- hexagonal BP (space group P-6m2): DFT-r2SCAN electronic DOS in a window of about ±0.2 eV centered on the Fermi energy 0.278 states/eV per atom, Fermi-surface average of vF 16.16 10⁵ m/s, energy relative to wurtzite 1464 meV atom⁻¹
- Ge2ScGaSe5 (space group P3m1): rev-vdW-DF2 (remark: doubtful) electronic DOS in a window of about ±0.2 eV centered on the Fermi energy 0.103 states/eV per atom
- TiRu (space group Pm-3m), on the lattice of HfRu: MS2 electronic DOS in a window of about ±0.2 eV centered on the Fermi energy 0.228 states/eV per atom, Fermi-surface average of vF 6.179 10⁵ m/s
- orthorhombic RuIr2 (space group Amm2): DFT-PBEsol electronic DOS in a window of about ±0.2 eV centered on the Fermi energy 0.991 states/eV per atom
- Cu5Sn3 (space group P-6m2): DFT-PBE electronic DOS in a window of about ±0.2 eV centered on the Fermi energy 0.303 states/eV per atom
- orthorhombic MoPt2 (space group Immm): DFT (LDA) electronic DOS in a window of about ±0.2 eV centered on the Fermi energy 0.606 states/eV per atom, Fermi-surface average of vF 5.324 10⁵ m/s
- cubic MoIrSi (space group F-43m): optB88-vdW electronic DOS in a window of about ±0.2 eV centered on the Fermi energy 0.763 states/eV per atom, Fermi-surface average of vF 3.651 10⁵ m/s
- ZrVH3 (space group Cmcm): DFT-PBEsol electronic DOS in a window of about ±0.2 eV centered on the Fermi energy 0.568 states/eV per atom, spin polarization near EF 14.10 %, largest atomic spin magnetic moment 0.419 Bohr magnetons